r2SCAN gives MgZn<sub>2</sub>MoN<sub>4</sub> [I-42m, tetragonal] a cell volume per atom of 12.3 Å³/atom.